Computed values

Zr diffusion along the symmetric tilt grain boundary of hcp Ru with boundary plane (10-11) and tilt axis [1-210]; DFT-PBEsol (remark: the same calculation in r2SCAN missed its lab check); segregation energy from its most stable site in bulk Ru (negative if bound) -0.61 eV
Sn diffusion along the coincidence interface of Ru(0001) with Ti-terminated TiN(111), matched at 16:13 surface cells, rotated by 13.9°, TiN strained by 0.3% and 0.3%; DFT-PBEsol (remark: the same calculation in r2SCAN missed its lab check; an idealized interface); segregation energy from its most stable site in bulk Ru (negative if bound) -0.86 eV